AlAs2Ga2P (#156) by DFT (PBE) => theoretical largest spacing between adjacent energy levels near the Fermi level 0.768 eV, theoretical highest occupied to lowest unoccupied eigenvalue gap 0.768 eV
calcium fluoride(111) (#225), 9.4 Å thin film by r2SCAN+D4 => ionisation energy 8.50 eV [measured: CaF2 (Fm-3m): ionisation energy 11.96 eV (printed as work function, counted from valence band top)]
MnPS2Se, freestanding sheet by DFT (PBE) (remark: not the ground state) => total magnetic moment per atom 0.92 μB per atom
WMoB4 (P-3m1), neutral B vacancy (site 3 of 4), 48-atom cell by DFT (PBEsol) => average nearest-neighbor outward relaxation at the defect site 0.006 angstrom, max. displacement of host atoms 0.055 angstrom